Task: estimate the r2SCAN+D3(BJ) result for a sheet of AgCrO3F (C2/m) (1 layer).
Answer: cleavage energy 0.4 J/m²

Q: What does optPBE-vdW give for the (100) surface of Mn4GaAl5 (C2/m) (17.7 Å film) (remark: doubtful: it includes the strain energy of another functional's geometry)?
A: The surface energy is 1.9 J/m².

Q: What does SevenNet-0 (machine-learned potential) give for the neutral point defect Ge<sub>Si</sub> (site 1 of 6) in GeSi<sub>5</sub> (C2, No. 5) (supercell of 48 atoms, under germanium-rich conditions)?
A: The formation energy is 0.0 eV.

Q: What does PBEsol give for CaPdNiAl<sub>5</sub> (Imm2, No. 44)?
A: The formation energy is -0.6 eV per atom.

Q: What does r2SCAN give for Se substituting for P (site 4 of 4) in In2Ga3P4Sb (Cm) (1 in 12)?
A: The theoretical gap between filled and empty levels is 0.000 eV.

Task: estimate the optB86b-vdW result for a two-dimensional (2D) nanosheet of AcFBrI (R3m, No. 160) (thickness of 2 layers).
Answer: theoretical band gap 3.5 eV

Task: estimate the r2SCAN result for the (001) VSi<sub>2</sub>O<sub>6</sub> surface (C2/c, No. 15) (film thickness 10.0 Å).
Answer: net magnetic moment 0.1 μB per atom

Task: estimate the HISS result for the (11-20) CdSnS<sub>2</sub> surface (P6<sub>3</sub>mc, No. 186) (film thickness 10.2 Å) (remark: doubtful: it includes the strain energy of another functional's geometry).
Answer: surface energy 0.1 J/m²